[r²SCAN+rVV10] LiInGeO4 (Pnma): density = 5.31 g/cm³, energy above competing phases = 8 meV/atom, cohesive energy = 4.84 eV/atom
[DFT (r2SCAN)] In(HCO2)2(OH) (I-42d): density = 3.09 g/cm³, energy above competing phases = 92 meV/atom, cohesive energy = 4.69 eV/atom
[DFT (r2SCAN)] MoRe7Al8Si8H (Pm), no spin: density = 9.32 g/cm³, cohesive energy = 5.52 eV/atom
[DFT-PBE] CsSrTe4Y2 (No. 166): density = 5.19 g/cm³, cohesive energy = 4.01 eV/atom, states at Fermi level = 0.38 per eV per atom